First-principles data

rhombohedral BaZn3Si (barium zinc silicide) [R3m]
functional: BEEF-vdW
electronic DOS in a window of about ±0.2 eV centered on the Fermi energy: 0.505 states/eV per atom

hexagonal Zn-Sn compound ZnSn [P-6m2]
functional: MS2
electronic DOS in a window of about ±0.2 eV centered on the Fermi energy: 0.395 states/eV per atom
average band velocity magnitude at EF: 14.38 10⁵ m/s